First-principles data

## the reaction Ir(C2H4)2(Cp)* + O* → Ir(cyclo[CCHCHCHCH])(C2H4)2* + OH* on Ir(100)
harmonic transition-state theory on r2SCAN+rVV10//rev-vdW-DF2 results
remark: the same calculation in rev-vdW-DF2 missed its lab check on barriers; an adsorbate's ring lies on the surface, and has nearly left its metal; DFT didn't follow the whole path
log10 of the backward rate constant in s⁻¹ (300 °C, per site at unit coverages): -21.1

## the reaction CH3OH* → CH3O* + H* on Ru(10-15) precovered with 5.9 C2H5 per nm², 1.35 nm² cell
harmonic transition-state theory on RPBE//rev-vdW-DF2 results
remark: the layer rearranges into a higher form than its reference, and a lower one may exist; the layer rearranges into a lower form than its reference; the layer has a lower arrangement that the search missed; the search may have missed a lower arrangement of the layer
log10 of the backward rate constant in s⁻¹ (300 °C, per site at unit coverages): 5.9

## reaction Si2H6* → 2 SiH3* on Si-terminated PtSi(011) (axes b < a < c) precovered with 17.7 Pt per nm², periodic surface cell of 1.58 square nanometres
harmonic transition-state theory on optB88-vdW//rev-vdW-DF2 results
remark: the same calculation in rev-vdW-DF2 missed its lab check on clean surfaces' barriers; a bond is so stretched that an adsorbate may be little more than its pieces; only an estimate, as no saddle converged; may be too fast, as any rise to the separated fragments isn't counted; a reactant or product has no intact minimum
log10 of the backward rate constant in s⁻¹ (300 °C, per site at unit coverages): -14.5

## migration of the cyclic ligand from Ru(cyclo[CH₂CHCHCHCHCH])* onto the Al/Ru-terminated RuAl(110) surface, leaving a bare Ru adatom
harmonic transition-state theory on r2SCAN+rVV10//rev-vdW-DF2 results
remark: the same calculation in rev-vdW-DF2 missed its lab check on barriers; DFT didn't follow the whole path; the slab's lower magnetic state isn't used; further bonds break past the saddle
log10 of the backward rate constant in s⁻¹ (300 °C, per site at unit coverages): 6.2

## the reaction Rh(MeCp)(chd)* + O* → Rh(cyclo[CH2CHCHCHCHCH])(MeCp)* + OH* on Rh(111), chd: 1,3-cyclohexadiene
harmonic transition-state theory on RPBE//rev-vdW-DF2 results
remark: an adsorbate's ring lies on the surface, and has nearly left its metal
log10 of the backward rate constant in s⁻¹ (300 °C, per site at unit coverages): -1.7

## formation of SiH₂Cl* and Cl* from SiH₂Cl₂* on the Ni/Si-terminated NiSi(111) slab with CH₂CHCH₂ preadsorbed at a surface density of 1.7 nm⁻², periodic surface cell of 1.16 square nanometres
harmonic transition-state theory on RPBE//rev-vdW-DF2 results
remark: the saddle is mainly another motion than the bond's breaking
log10 of the backward rate constant in s⁻¹ (300 °C, per site at unit coverages): -2.2

## NbSi₂(10-12) surface reaction SiBr₂* → SiBr* + Br* (Si-terminated slab, 15.6 at./nm² of preadsorbed Si), periodic surface cell of 1.53 square nanometres
harmonic transition-state theory on optB88-vdW//rev-vdW-DF2 results
remark: the same calculation in rev-vdW-DF2 missed its lab check on clean surfaces' barriers; the surface itself rearranges; the layer rearranges into a lower form than its reference; an adsorbed state may be short-lived; the layer has a lower arrangement that the search missed; the layer is metastable
log10 of the backward rate constant in s⁻¹ (300 °C, per site at unit coverages): 11.9

## AlH(CH₃)₂* → Al(CH₃)₂* + H* on Al-precovered Al/Ir-terminated IrAl(110) (3.9 Al/nm²), periodic surface cell of 1.02 square nanometres
harmonic transition-state theory on RPBE//rev-vdW-DF2 results
remark: no saddle was found on the path
log10 of the backward rate constant in s⁻¹ (300 °C, per site at unit coverages): 8.9
log10 of the reaction probability per collision from the gas (300 °C): 0.0

## HCOOH* → HCO* + OH* on N(CH₃)₂-precovered Mo(110) (4.5 N(CH₃)₂/nm²), periodic surface cell of 1.12 square nanometres
harmonic transition-state theory on RPBE//rev-vdW-DF2 results
remark: the layer rearranges into a higher form than its reference, and a lower one may exist
log10 of the backward rate constant in s⁻¹ (300 °C, per site at unit coverages): -3.0

## dissociation of MoN(PF₃)* into MoN* and PF₃* on Mo/N-terminated β-Mo₂N(001)
harmonic transition-state theory on r2SCAN+rVV10//rev-vdW-DF2 results
remark: the same calculation in rev-vdW-DF2 missed its lab check on barriers; no saddle was found on the path
log10 of the backward rate constant in s⁻¹ (300 °C, per site at unit coverages): 9.4

## the reaction HN(CH3)2* → N(CH3)2* + H* on Al-terminated γ-TiAl(110) precovered with 8.8 C per nm², 1.37 nm² cell
harmonic transition-state theory on r2SCAN+rVV10//rev-vdW-DF2 results
remark: the same calculation in rev-vdW-DF2 missed its lab check on clean surfaces' barriers; the surface itself rearranges; the layer rearranges into a lower form than its reference; an adsorbed state may be short-lived; the layer has a lower arrangement that the search missed; counts from the reactant's rearranged layer; may include a further rebuilding of the surface; the layer is metastable; the slab's lower magnetic state isn't used
log10 of the backward rate constant in s⁻¹ (300 °C, per site at unit coverages): 1.4

## loss of one F atom from adsorbed SiH₃F to the Co/Si-terminated CoSi₂(110) surface, leaving SiH₃* and F*
harmonic transition-state theory on r2SCAN+rVV10//rev-vdW-DF2 results
remark: the same calculation in rev-vdW-DF2 missed its lab check on barriers; it probably has a faster way to split; only an estimate, as no saddle converged; a reactant or product has no intact minimum
log10 of the backward rate constant in s⁻¹ (300 °C, per site at unit coverages): 3.9